Simulation summary

1. YIr3Ga2 (space group P6/mmm), (10-10) surface, ending in half a plane of Ir over Ga: DFT (r2SCAN) Ir surface-atom displacement along the outward normal, referenced to the slab center -0.39 Å